Calculated properties

1. Co2ZrGe2 (I4/mmm), (100) face, d_slab = 5.7 Å: r2SCAN surface energy 2.3 J m⁻²
2. Cu2CrS4 (P-42m): rVV10 Voigt–Reuss–Hill shear modulus 15.87 GPa, Young's modulus E in the Hill approximation 40.85 GPa, elastic stiffness coefficient c11 106.5 GPa, elastic stiffness coefficient c12 17.44 GPa, elastic stiffness coefficient c13 10.22 GPa
3. KOsOCl4 (C2/m), sheet, 1 layer: HSE06+D3(BJ) (remark: doubtful: it includes the strain energy of another functional's geometry) heat of formation -1.0 eV per atom
4. Pb4Sn3S7 (Imm2), neutral tin on the sulfur site (SnS) (site 3 of 7), 28-atom supercell, referenced to the pure elements: PET-OMat-S (machine-learned potential) formation energy E_f 2.4 eV
5. Sc2HfB6 (P6/mmm), neutral vacancy on the boron sublattice (VB), simulation box of 27 atoms: r2SCAN+SOC D(E) averaged from about 0.4 eV below to about 0.4 eV above EF 0.293 states/eV per atom
6. ZrTeS4 (P2/m), isolated sheet, 1-layer-thick film: r2SCAN+D3(BJ) ionization potential 6.2 eV
7. Sn3Ge8Si (P3m1), arsenic at the silicon position (AsSi), 1/4 substitution: LDA (remark: doubtful) total magnetic moment per cell 0.490 Bohr magnetons, largest local magnetic moment (spin contribution) 0.079 Bohr magnetons
8. NaLiMg4In2Se8 (Pm): r2SCAN average electron effective mass 0.20 m0
9. scheelite-type calcium molybdate, (001) face, d_slab = 8.5 Å: r2SCAN surface energy 0.6 J m⁻²
10. PtPdSi (P4/nmm), Ga substituting for Si, 1 in 8: r2SCAN D(E) averaged from about 0.4 eV below to about 0.4 eV above EF 0.143 states/eV per atom
11. W6PCl17 (Imm2), neutral vacancy on the chlorine sublattice (VCl) (site 6 of 8), simulation box of 24 atoms: r2SCAN total magnetic moment per cell 1 Bohr magnetons, largest local magnetic moment (spin contribution) 0.668 Bohr magnetons
12. BiGaO2S (P4mm), arsenic at the sulfur position (AsS), 1/6 substitution: HSE06 (remark: doubtful: it includes the strain energy of another functional's geometry) substitutional energy 2.6 eV
13. LaZn2In, film with its surfaces parallel to the (001) planes, thickness ≈ 8 Å, indices referred to the ordered cell: HSE06 D(E) averaged from about 0.2 eV below to about 0.2 eV above EF 0.536 states/eV per atom
14. Ca2Ni4ZnP3 (P-4m2), neutral P-on-Ni antisite (site 1 of 3), 30-atom cell, from the pure elements: r2SCAN formation energy E_f 1.9 eV
15. RbMgCrF6 (P312), (11-20) face, d_slab = 5.2 Å: PBEsol+DMFT largest persistent d-electron local moment in the paramagnet 2.911 Bohr magnetons, highest instantaneous on-site magnetic moment of the d electrons 2.993 Bohr magnetons
16. Ti3Ni (Pm-3n), cobalt at the nickel position (CoNi), 1/8 substitution: LDA D(E) averaged from about 0.4 eV below to about 0.4 eV above EF 1.372 states/eV per atom
17. MgYRh2SnSi (C2/m): HSE06 (remark: doubtful: it includes the strain energy of another functional's geometry) heat of formation -0.9 eV per atom
18. CaPdIn (P31m), lithium at the palladium position (LiPd) (next to 3 Ca and 6 In), 1/9 substitution: r2SCAN unit-cell parameter a 7.525 angstrom, lattice parameter c 4.161 angstrom, ⟨dNN⟩ (dopant site, 9-fold coordination) 2.946 angstrom, relative change in volume per atom 0.599 %
19. Heusler HfNi2Sn, (110) face, d_slab = 6.6 Å: r2SCAN WF 4.2 eV
20. Ru8Si3Ge (Pm): BEEF-vdW heat of formation -0.3 eV per atom
21. ZrTi4Mn (C2/m), (010) surface, 8.9 Å film: PBEsol surface energy 2.0 J m⁻²
22. Mo4ReS5Se5 (P1): r2SCAN+D3(BJ) unit-cell parameter a 3.260 angstrom, b lattice parameter 6.584 angstrom, lattice parameter c 14.05 angstrom
23. PtTeCl2 (P2_1/m), oxygen at the chlorine position (OCl) (1-fold site), 1/16 substitution: rVV10 (remark: doubtful: the moment doesn't fit the electron count, so bands are partly filled on this k-mesh) total magnetic moment per cell 0.828 Bohr magnetons, largest local magnetic moment (spin contribution) 0.142 Bohr magnetons
24. RaSb2O6 (P-31m), (10-11) surface, 11.0 Å film: PBEsol (remark: doubtful: the cell isn't fully relaxed) surface energy 0.8 J m⁻²